Simulation summary

| formula | space group | case | functional | result |
|---|---|---|---|---|
| Fe6GaGe | P4/mmm | +3% biaxial strain in the (001) plane, other dimensions held | PBEsol+DMFT | maximum dynamically screened moment of a d shell in the paramagnetic state 1.956 Bohr magnetons; maximum instantaneous local moment of a d shell 2.415 Bohr magnetons |
| CrFeRhGe | F-43m | - | PBEsol+DMFT | maximum dynamically screened moment of a d shell in the paramagnetic state 2.928 Bohr magnetons; maximum instantaneous local moment of a d shell 3.276 Bohr magnetons |
| ThCr2Si2-type LaCo2Si2 | - | - | PBEsol+DMFT | maximum dynamically screened moment of a d shell in the paramagnetic state 0.185 Bohr magnetons; maximum instantaneous local moment of a d shell 1.393 Bohr magnetons; quasiparticle mass renormalisation 1.271 |
| CoIn8 | P-62m | -1.5% biaxial strain in the (0001) plane | PBEsol+DMFT | maximum dynamically screened moment of a d shell in the paramagnetic state 0.188 Bohr magnetons; maximum instantaneous local moment of a d shell 1.370 Bohr magnetons; quasiparticle mass renormalisation 1.175 |
| ZrNbC2 | P-6m2 | at 5 GPa | PBEsol+DMFT | maximum dynamically screened moment of a d shell in the paramagnetic state 0.064 Bohr magnetons; maximum instantaneous local moment of a d shell 1.654 Bohr magnetons; quasiparticle mass renormalisation 1.029 |
| MgLa3Ru | Pm-3m | on the lattice of MgLa3Fe | PBEsol+DMFT | maximum dynamically screened moment of a d shell in the paramagnetic state 0.033 Bohr magnetons; maximum instantaneous local moment of a d shell 1.430 Bohr magnetons; quasiparticle mass renormalisation 1.010 |
| Fe2C (diiron carbide) | I4/mcm | - | PBEsol+DMFT | maximum dynamically screened moment of a d shell in the paramagnetic state 0.796 Bohr magnetons; maximum instantaneous local moment of a d shell 1.918 Bohr magnetons; quasiparticle mass renormalisation 2.126 |
| Cu2CrGeSe4 | I-42m | -1.5% biaxial strain in the (001) plane | PBEsol+DMFT | maximum dynamically screened moment of a d shell in the paramagnetic state 4.238 Bohr magnetons; maximum instantaneous local moment of a d shell 4.339 Bohr magnetons |
| Heusler FeCo2Ge | Fm-3m | +2% biaxial strain in the (001) plane | PBEsol+DMFT | maximum dynamically screened moment of a d shell in the paramagnetic state 2.533 Bohr magnetons; maximum instantaneous local moment of a d shell 2.731 Bohr magnetons |
| MoZn12 | Im-3 | - | PBEsol+DMFT | maximum dynamically screened moment of a d shell in the paramagnetic state 0.163 Bohr magnetons; maximum instantaneous local moment of a d shell 1.721 Bohr magnetons; quasiparticle mass renormalisation 1.054 |
| CrWN2 | Cm | -1.5% biaxial strain in the (001) plane | PBEsol+DMFT | maximum dynamically screened moment of a d shell in the paramagnetic state 2.062 Bohr magnetons; maximum instantaneous local moment of a d shell 2.612 Bohr magnetons |
| Zr3Ni | Pm-3n | - | PBEsol+DMFT | maximum dynamically screened moment of a d shell in the paramagnetic state 0.071 Bohr magnetons; maximum instantaneous local moment of a d shell 1.074 Bohr magnetons; quasiparticle mass renormalisation 1.065 |